First-principles data

rhombohedral Sr3Ag2In7 in R-3m by r²SCAN => reflectance (450 nm) 62 %, reflectance (550 nm) 64 %, reflectance (633 nm) 67 %, reflectance (650 nm) 68 %
BaYCo4P4 in P4/mmm by r²SCAN => reflectance (450 nm) 36 %, reflectance (550 nm) 43 %, reflectance (633 nm) 47 %, reflectance (650 nm) 47 %
tetragonal Nd2Rh2In in P4/mbm by r²SCAN => reflectance (450 nm) 53 %, reflectance (550 nm) 58 %, reflectance (633 nm) 59 %, reflectance (650 nm) 60 %
Pd8AgGa2 in C2/m by r²SCAN => reflectance (450 nm) 54 %, reflectance (550 nm) 58 %, reflectance (633 nm) 61 %, reflectance (650 nm) 61 %
rhombohedral Eu2PBr in R-3m by r2SCAN+rVV10 => reflectance (450 nm) 23 %, reflectance (550 nm) 21 %, reflectance (633 nm) 20 %, reflectance (650 nm) 20 %
tetragonal La2YMgO in P4/mmm by r2SCAN+rVV10 => reflectance (450 nm) 55 %, reflectance (550 nm) 64 %, reflectance (633 nm) 62 %, reflectance (650 nm) 62 %
rhombohedral Sc4NiRu2Sn in R-3m by r²SCAN => reflectance (450 nm) 43 %, reflectance (550 nm) 38 %, reflectance (633 nm) 41 %, reflectance (650 nm) 42 %
hexagonal CeAuSb in P63/mmc by r2SCAN+rVV10 => reflectance (450 nm) 49 %, reflectance (550 nm) 51 %, reflectance (633 nm) 49 %, reflectance (650 nm) 49 %
monoclinic Pd4Zn3In2 in C2/m by r²SCAN => reflectance (450 nm) 43 %, reflectance (550 nm) 54 %, reflectance (633 nm) 71 %, reflectance (650 nm) 72 %
Ti5SiSb2 in I4/mcm by r²SCAN => reflectance (450 nm) 46 %, reflectance (550 nm) 43 %, reflectance (633 nm) 46 %, reflectance (650 nm) 47 %
hexagonal Cr3Fe3GeAs2 in P-62m by r²SCAN => reflectance (450 nm) 44 %, reflectance (550 nm) 44 %, reflectance (633 nm) 45 %, reflectance (650 nm) 46 %
LaPd3Ge2 in P63/mmc by r²SCAN => reflectance (450 nm) 43 %, reflectance (550 nm) 50 %, reflectance (633 nm) 55 %, reflectance (650 nm) 56 %
hexagonal Zr2CoPTe in P63/mmc by r²SCAN => reflectance (450 nm) 51 %, reflectance (550 nm) 45 %, reflectance (633 nm) 43 %, reflectance (650 nm) 44 %
tetragonal Mg2Pd2CuZn5 in P4/mbm by r²SCAN => reflectance (450 nm) 68 %, reflectance (550 nm) 80 %, reflectance (633 nm) 82 %, reflectance (650 nm) 82 %
tetragonal YSnBi2 in P4/mmm by r2SCAN+rVV10 => reflectance (450 nm) 54 %, reflectance (550 nm) 59 %, reflectance (633 nm) 64 %, reflectance (650 nm) 64 %
tetragonal Ta4GaSi in P4/mcc by r²SCAN => reflectance (450 nm) 50 %, reflectance (550 nm) 53 %, reflectance (633 nm) 53 %, reflectance (650 nm) 54 %